| Formula | Space group | Theory | Result |
|---|---|---|---|
| Cu3Sr2Ge | Fmmm, orthorhombic | DFT (r2SCAN) | electronic DOS at the Fermi energy 0.44 per eV per atom |
| RuNbAs | F-43m, cubic | DFT (r2SCAN) | Nb 4d electron count per atom (filled states) 4.1; barycentre of the filled part of the Nb 4d band referenced to the valence band edge E_v -2.33 eV; Ru 4d electron count per atom (filled states) 7.4; barycentre of the filled part of the Ru 4d band referenced to the valence band edge E_v -2.59 eV; As 4s electron count per atom (filled states) 1.5; barycentre of the filled part of the As 4s band referenced to the valence band edge E_v -11.70 eV |
| Cu4BaS3 | Pnma, orthorhombic | hybrid DFT (HSE06) | computed band gap 1.68 eV |
| Mn2Ti3V(PO4)6 | P1 | hybrid DFT (HSE06) | computed min. direct gap 1.65 eV |
| Mg2ZrPd | F-43m | DFT (r2SCAN) | CIE 1976 lightness 81; a* (CIELAB colour) -3; CIELAB yellow-blue coordinate b* 9; C* 9 |
| YSb2 | C2/m, monoclinic | r2SCAN+rVV10 | heat of formation -0.89 eV per atom |
| CoRb2Br4 | Pnma, orthorhombic | r2SCAN+U+rVV10 | conduction-band effective mass 37.00 m_0 |
| ordered Hf0.25Zr0.75Pd3 | P4/mmm, tetragonal | DFT (r2SCAN) | Bader volume averaged over Hf sites 12.4 Å3; Bader volume averaged over Zr sites 12.5 Å3; Bader volume averaged over Pd sites 17.1 Å3 |